TiZrCN (space group R3m), neutral Ti vacancy, 28-atom cell, from the pure elements | WC (remark: doubtful: it includes the strain energy of another functional's geometry) | formation enthalpy 6.37 eV
HfTe, film with its surfaces parallel to the (11-20) planes, about 7 Å thick | rev-vdW-DF2 (remark: doubtful: the gap is so narrow that the bands may be crossed or inverted) | calculated E_gap 0.11 eV
Sc3CoIn2 (space group #123) | vdW-DF2 | N(E) within ~0.2 eV of EF 0.491 states/eV per atom | electron spin polarization in an energy window around EF 2.69 % | highest spin moment of any atom 1.015 Bohr magnetons
CsAgRuBr3Cl3 (space group #1) | PBEsol+DMFT | maximum PM-phase persistent d-shell moment 1.720 Bohr magnetons | maximum equal-time d-shell moment 2.113 Bohr magnetons
Ni6SbTe2 (space group #107), (1 0 0) facet, 3.8 Å film | r2SCAN | surface energy σ 1.13 J/m2
ZrNb4Mn5 (space group #123), (1 0 1) facet, 11.9 Å film | WC | N(E) within ~0.2 eV of EF 0.614 states/eV per atom | electron spin polarization in an energy window around EF -0.73 % | highest spin moment of any atom 3.409 Bohr magnetons
Ru5Rh2Al7 (space group #10), iron substituting for rhodium, 1 in 4 | r2SCAN | N(E) within ~0.4 eV of EF 0.491 states/eV per atom | electron spin polarization in an energy window around EF -5.35 % | cell spin magnetic moment 3.618 Bohr magnetons | highest spin moment of any atom 3.030 Bohr magnetons
D019 Fe3Ge (space group P63/mmc), Li substituting for Ge, 1 in 6 | PBEsol+DMFT | maximum PM-phase persistent d-shell moment 1.737 Bohr magnetons | maximum equal-time d-shell moment 2.317 Bohr magnetons
SrS2 (space group C2/c), (010) surface, 11.2 Å film | r2SCAN | EA 2.85 eV
bismuth tungstate (space group #136), nitrogen substituting for oxygen (2-fold site), 1 in 24 | r2SCAN+D3(BJ) | substitution energy 4.23 eV
inverse Heusler Fe2CoGe, molybdenum substituting for germanium, 1 in 8 | r2SCAN | N(E) within ~0.4 eV of EF 0.575 states/eV per atom | electron spin polarization in an energy window around EF -32.71 % | highest spin moment of any atom 2.951 Bohr magnetons
Sc9ZrIn2 (space group #123), yttrium substituting for scandium (site 1 of 4), 1 in 18 | r2SCAN | substitution energy 0.32 eV
Pd4Te3SeI8 (space group #8) | r2SCAN+D3(BJ) | mass per unit volume 6.509 g/cm^3 | average nearest-neighbor distance ⟨dNN⟩ 2.721 Å | unit-cell parameter a 13.95 Å | lattice parameter b 7.977 Å | cell parameter along the c axis 9.356 Å | lattice parameter β (conventional cell) 111.2 degrees
SrAl2Te4 (space group #125) | HSE06 | volume per atom 33.4 Å3/atom
ZrPd3Ge2 (space group #26), titanium substituting for zirconium, 1 in 4 | optB88-vdW | N(E) within ~0.4 eV of EF 0.595 states/eV per atom
Nb4CoAg2 (space group #65) | LDA (remark: doubtful: it includes the strain energy of another functional's geometry) | mixing enthalpy with respect to P6/mmm Nb4Co3 and P6/mmm Nb4Ag3 65.32 meV per atom
RuPt5 (space group #123), (1 1 0) facet, 5.8 Å film | r2SCAN (remark: doubtful) | N(E) within ~0.2 eV of EF 1.331 states/eV per atom
V2Pt (space group #139) | MEAM (force field) | volume per atom 14.2 Å3/atom
Ba2MgSO6 (space group #225) | HSE06@PBE | calculated E_gap 3.32 eV
Nb2Pt3S6Se4 (space group P3m1), Cr substituting for Nb (next to 6 S), 1 in 6 | r2SCAN+rVV10 (remark: doubtful) | cell spin magnetic moment 2.085 Bohr magnetons
TaNb2Mo3 (space group #123) | PBEsol (remark: without LO-TO splitting) | highest Γ-point phonon frequency 256 1/cm
FeCoPt6Ni6 (space group #8) | r2SCAN | magnetic moment per atom 0.81 Bohr magnetons per atom
Ag3CuCo2Sn2 (space group #166), zinc substituting for copper, 1 in 4 | HSE06 | N(E) within ~0.4 eV of EF 0.232 states/eV per atom
Ca2MgS3 (space group #71), (0 0 1) facet, 11.6 Å film | r2SCAN | ionisation energy 4.47 eV
M'-lutetium tantalate, hafnium substituting for lutetium, 1 in 4 | HSE06 (remark: doubtful: it includes the strain energy of another functional's geometry) | substitution energy 1.86 eV
HfTi3Al2 (space group #164), gallium substituting for aluminum, 1 in 12 | r2SCAN | N(E) within ~0.4 eV of EF 0.925 states/eV per atom
Ba3AsPS8 (space group #156) | r2SCAN (remark: doubtful: the cell and its end members may not have kept one structure) | mixing enthalpy with respect to P-3m1 Ba3P2S8 and P-3m1 Ba3As2S8 1.972 meV per atom
CaMg5Cu2 (space group #71), (0 1 0) facet, 12.3 Å film | PET-MAD-S 1.6 (machine-learned potential) | surface energy σ 0.78 J/m2
SrCaNiSi3 (space group #189) | SevenNet-l3i5 (machine-learned potential) | volume per atom 20.5 Å3/atom
Pt2NiAg, film with its surfaces parallel to the (11-20) planes, about 8 Å thick, with Au for the outermost Ag | HSE12 (remark: doubtful) | vacuum work function 4.62 eV
HgIn2PbICl3 (space group #8) | r2SCAN | volume per atom 32.1 Å3/atom
La3Rh2In3 (space group #189), (10-10) facet, 6.6 Å film | HSE06 | vacuum work function 3.04 eV